Calculated properties

SevenNet-0 (machine-learned potential) run on TaMoRu₅Co (space group I4mm) finished: bulk modulus B_0 = 260 GPa
PET-MAD-S 1.6 (machine-learned potential) run on CaPtH4 (space group Immm) finished: bulk modulus B_0 = 49 GPa
PET-OMat-S (machine-learned potential) run on W4Mo3 (space group R3m) finished: bulk modulus B_0 = 275 GPa
SevenNet-l3i5 (machine-learned potential) run on KRhSe₂ (space group R3m) finished: bulk modulus B_0 = 54 GPa